DFT-PBE predicts that a (010) film of Fe2Co (about 8 Å thick ({110} on the underlying cubic axes)) has a density of electronic states g(E) within roughly 0.2 eV on either side of the Fermi level of 0.910 states/eV per atom, a near-E_F spin polarization of -52.25 % and a maximum local spin moment of 2.693 Bohr magnetons.
DFT-PBE gives K2PbSiTe4 (C2/m) a density of electronic states g(E) within roughly 0.2 eV on either side of the Fermi level of 0.518 states/eV per atom, a shear modulus (VRH average) of 10.26 GPa and a Hill Young's modulus E_H of 27.09 GPa.
DFT-PBE predicts that the (10-10) surface of HfZr2N3 (P-3m1) (11.1 Å film) has a density of electronic states g(E) within roughly 0.2 eV on either side of the Fermi level of 0.368 states/eV per atom.
DFT-PBE predicts that ZrTaCN (R3m, No. 160) has a density of electronic states g(E) within roughly 0.2 eV on either side of the Fermi level of 0.305 states/eV per atom and an average electron speed at the Fermi level of 7.395 10⁵ m/s.
DFT-PBEsol gives a (100) slab of Si3C2Ge (I-4m2, No. 119) (thickness t = 4.9 Å) a density of electronic states g(E) within roughly 0.2 eV on either side of the Fermi level of 0.308 states/eV per atom.
DFT-PBEsol gives a (100) slab of CrFe4 (C2/m, No. 12) (thickness t = 5.7 Å) a density of electronic states g(E) within roughly 0.2 eV on either side of the Fermi level of 1.176 states/eV per atom, a near-E_F spin polarization of -26.70 % and a maximum local spin moment of 2.471 Bohr magnetons.
WC predicts that bcc iron (Im-3m, No. 229) has a density of electronic states g(E) within roughly 0.2 eV on either side of the Fermi level of 0.950 states/eV per atom, an average electron speed at the Fermi level of 4.235 10⁵ m/s, a near-E_F spin polarization of 42.72 % and a maximum local spin moment of 2.089 Bohr magnetons. Measurements on it find an ordered moment of 2.18 μB (for Fe, net of 3d and 4s parts, neutron diffraction).
DFT-PBE predicts that GeSiCSn (P3m1) has a density of electronic states g(E) within roughly 0.2 eV on either side of the Fermi level of 0.044 states/eV per atom.
DFT-PBEsol gives TiWSi4 (F222, No. 22) a density of electronic states g(E) within roughly 0.2 eV on either side of the Fermi level of 0.334 states/eV per atom.
DFT (LDA) gives a (100) slab of FeB-type hafnium monosilicide (thickness t = 10.2 Å) a density of electronic states g(E) within roughly 0.2 eV on either side of the Fermi level of 0.492 states/eV per atom.
DFT-PBE predicts that a (110) slab of Heusler TiFe2Sn (thickness t = 6.3 Å) (remark: doubtful) has a density of electronic states g(E) within roughly 0.2 eV on either side of the Fermi level of 1.445 states/eV per atom.
DFT-PBEsol gives a (11-20) slab of TiNbCN (R3m, No. 160) (thickness t = 6.1 Å) (remark: doubtful) a density of electronic states g(E) within roughly 0.2 eV on either side of the Fermi level of 0.449 states/eV per atom.
DFT (LDA) gives a (110) slab of cobalt aluminide (thickness ~8 Å, Ru replacing the outermost Al atoms) a density of electronic states g(E) within roughly 0.2 eV on either side of the Fermi level of 1.335 states/eV per atom, a near-E_F spin polarization of -4.65 % and a maximum local spin moment of 1.015 Bohr magnetons.
DFT-PBE predicts that a (10-10) slab of Li5Mg (P-62m, No. 189) (thickness t = 18.3 Å) has a density of electronic states g(E) within roughly 0.2 eV on either side of the Fermi level of 0.499 states/eV per atom.
DFT-PBE predicts that a (110) slab of NiFe (P4/mmm, No. 123) (thickness t = 3.4 Å) has a density of electronic states g(E) within roughly 0.2 eV on either side of the Fermi level of 1.312 states/eV per atom, a near-E_F spin polarization of -66.53 % and a maximum local spin moment of 2.932 Bohr magnetons.
DFT-PBE predicts that a (100) slab of C54 titanium disilicide (thickness t = 3.6 Å) has a density of electronic states g(E) within roughly 0.2 eV on either side of the Fermi level of 0.633 states/eV per atom.
r2SCAN+SOC predicts that VW3 (Cmmm, No. 65) has a density of electronic states g(E) within roughly 0.2 eV on either side of the Fermi level of 0.446 states/eV per atom and an average electron speed at the Fermi level of 5.737 10⁵ m/s.
DFT-PBE predicts that a (010) slab of CoNiGeSi (P2_1/m, No. 11) (thickness t = 8.1 Å) has a density of electronic states g(E) within roughly 0.2 eV on either side of the Fermi level of 0.617 states/eV per atom.
DFT-PBE predicts that the (110) surface of YCu (Pm-3m) (4.8 Å film) has a density of electronic states g(E) within roughly 0.2 eV on either side of the Fermi level of 1.154 states/eV per atom.
DFT-PBEsol gives a (11-20) slab of TiTaSi2 (P-6m2, No. 187) (thickness t = 7.3 Å) a density of electronic states g(E) within roughly 0.2 eV on either side of the Fermi level of 0.779 states/eV per atom.
DFT (LDA) gives a (110) slab of TiHfCN (P4/mmm, No. 123) (thickness t = 4.5 Å) a density of electronic states g(E) within roughly 0.2 eV on either side of the Fermi level of 0.318 states/eV per atom.
DFT-PBEsol predicts that a (100) slab of SrAuSi3 (I4mm, No. 107) (thickness t = 6.6 Å) has a density of electronic states g(E) within roughly 0.2 eV on either side of the Fermi level of 0.481 states/eV per atom.
DFT-PBEsol gives a (100) slab of RuIr3O8 (Cmmm, No. 65) (thickness t = 9.5 Å) a density of electronic states g(E) within roughly 0.2 eV on either side of the Fermi level of 0.618 states/eV per atom.
DFT-PBE predicts that the (010) surface of HfTiSi2 (P21/m) (3.7 Å film) has a density of electronic states g(E) within roughly 0.2 eV on either side of the Fermi level of 0.729 states/eV per atom.
DFT-PBEsol gives the (110) surface of VFe (Pm-3m) (8.0 Å film) a density of electronic states g(E) within roughly 0.2 eV on either side of the Fermi level of 1.074 states/eV per atom, a near-E_F spin polarization of 27.73 % and a maximum local spin moment of 0.565 Bohr magnetons.
DFT-PBE predicts that the (111) surface of Ti3Sn (Pm-3m) (7.2 Å film) has a density of electronic states g(E) within roughly 0.2 eV on either side of the Fermi level of 1.711 states/eV per atom.
DFT-PBEsol gives the (11-20) surface of Ti2CO (R-3m) (9.0 Å film) a density of electronic states g(E) within roughly 0.2 eV on either side of the Fermi level of 0.353 states/eV per atom.
DFT-PBEsol predicts that a (100) slab of TaVN2 (Imm2, No. 44) (thickness t = 5.8 Å) has a density of electronic states g(E) within roughly 0.2 eV on either side of the Fermi level of 0.748 states/eV per atom.
DFT-PBE predicts that a (110) slab of MoCu2Al (P4/mmm, No. 123) (thickness t = 5.9 Å) has a density of electronic states g(E) within roughly 0.2 eV on either side of the Fermi level of 0.694 states/eV per atom.
DFT-r2SCAN predicts that a (111) film of Ru (about 11 Å thick, with Cu for the outermost Ru) has a density of electronic states g(E) within roughly 0.2 eV on either side of the Fermi level of 0.881 states/eV per atom.
DFT-PBEsol predicts that W3Mo2 (I4/mmm, No. 139) has a density of electronic states g(E) within roughly 0.2 eV on either side of the Fermi level of 0.507 states/eV per atom.
DFT-PBE predicts that a (010) slab of CoCuAl2 (Pmn2_1, No. 31) (thickness t = 9.4 Å) has a density of electronic states g(E) within roughly 0.2 eV on either side of the Fermi level of 0.568 states/eV per atom.